Computed values

Q: What does RPBE give for triclinic Ge4 Hf1 O16 Si1 Sn2 [P1, no. 1] (remark: doubtful)?
A: The hole mass (harmonic mean over directions) is 5.545 m_e.